Computed values

crystal  space group  theory  calculated direct gap E$_g$,dir [eV]
CdHgSeTe  #156  r²SCANh  0.291